Compound & Space group & Case & Theory & Remark & Average electron effective mass [m₀] \\
\hline
GaAl4N5 & I4/m & - & r²SCAN & - & 0.47 \\
KAg3ZrSe4 & P-43m & - & LAK & - & 0.32 \\
Cu$_2$CdSiTe$_3$S & Cm & - & PBEsol & doubtful & 0.08 \\
AgCu$_2$AsS$_4$ & Pmn2$_1$ & - & r²SCAN & - & 0.12 \\
ordered LiTlS0.5Te0.5Se & P1 & - & PBEsol & - & 0.16 \\
NaTlSeTe & I2$_1$2$_1$2$_1$ & - & r²SCAN & - & 0.21 \\
LiScSSe & Cc & - & PBEsol & - & 1.07 \\
LaLuS$_2$F$_2$ & C2/m & - & r2SCAN+D4 & - & 0.47 \\
Cs$_5$CuAs$_2$ & R$\bar{3}$m & - & EV93 & - & 0.46 \\
BeCd$_2$SeTe$_2$ & P3m1 & - & LDA & - & 0.10 \\
Sn3SbO4F3 & R3 & - & HSE06 & - & 1.45 \\
Ga3AlAs3Sb & R3m & - & HSE06 & - & 0.07 \\
Ga$_5$AlAs$_2$Sb$_4$ & P3m1 & - & HSE06 & doubtful: the gap is so narrow that the bands may be inverted & 0.04 \\
ScSeO$_3$Cl & P2$_1$/m & - & r²SCAN & - & 1.63 \\
Pb$_4$O$_2$SBr$_2$ & C2/m & - & rSCAN & - & 0.29 \\
K$_2$Al$_2$P$_2$S & C2/m & - & PBEsol & doubtful & 0.36 \\
Ba$_2$Ag$_5$LaSe$_5$S & Cm & - & r2SCAN+rVV10 & - & 0.63 \\
NaLi$_2$ScP$_2$ & P$\bar{3}$m1 & - & PBEsol+SOC & doubtful: the gap is so narrow that the bands may be inverted & 0.54 \\
AuGaS2 & I-42d & - & TASK & - & 0.14 \\
SrMg2Hf2O7 & I4/mmm & - & PBEsol & - & 0.51 \\
ordered Cs$_{0.5}$Rb$_{0.5}$Se & Pmc2$_1$ & - & optB88-vdW & - & 1.23 \\
InAl$_4$As$_3$Sb$_2$ & Imm2 & - & LAK & - & 0.19 \\
Lu$_2$InBiO$_6$ & R3 & - & r2SCAN+rVV10 & - & 0.89 \\
dimagnesium iron hexahydride & Fm$\bar{3}$m & under an applied pressure of 20 GPa & r²SCAN & - & 0.94 \\
Na$_2$InBiIBr$_5$ & P1 & - & PBEsol & doubtful & 0.63 \\
Te$_2$O$_2$I$_7$Br & P1 & - & sX-LDA & - & 0.45 \\
SrCa$_2$P$_2$ & P$\bar{3}$m1 & - & r²SCAN & - & 0.74 \\
Na$_2$InNbO$_4$ & I$\bar{4}$2m & - & LDA & - & 0.61 \\
Cd2MgSTe2 & I-4m2 & - & LDA & - & 0.12 \\
LiCu3O2 & P2 & - & MGGAC & - & 1.13 \\
magnesium indium telluride & I4/m & - & LDA & - & 0.21 \\
ScInAl$_2$N$_4$ & P2/m & - & MVS & - & 0.57 \\